DFT results

Q: What does r2SCAN-L give for silicon-site indium in B2 FeSi (1 in every 16 substituted) (remark: doubtful: the average over energy may be far from the value at the Fermi level itself, and can even change the other way)?
A: The density of states N(E) averaged over approximately EF ± 0.4 eV is 0.279 states/eV per atom.